| Formula | Space group | Method | Result |
|---|---|---|---|
| BaZnInGa₂ intermetallic | Imm2 | r2SCAN meta-GGA | density of states within about 0.2 eV of the Fermi level 0.347 states/eV per atom; shear modulus (Hill average) 30.09 GPa; Young's modulus (Hill average) 75.13 GPa; Poisson's ratio (Hill average) 0.248; longitudinal speed of sound in a polycrystal 3.755 km/s; transverse speed of sound in a polycrystal 2.172 km/s |
| Rh2Pd2SbAs | P4mm | HISS | density of states within about 0.2 eV of the Fermi level 0.114 states/eV per atom |